Simulation summary

compound; symmetry; system; experiment; theory; electron affinity [eV]
β-silicon nitride; P63/m; (0001) slab, 7.3 Å thick layer; Si3N4 (amorphous): electron affinity = 2 eV; LDA; 4.10
tetragonal double perovskite Sr2GaSbO6; -; (100) slab, 5.5 Å thick layer; -; PBEsol; 3.37
AlTaO4 (aluminum tantalate); C2/m; (100) slab, 11.6 Å thick layer; -; PBE; 3.69
CuPt-ordered InAs0.5Sb0.5; -; (11-20) slab, 4.5 Å thick layer; -; PBE; 3.70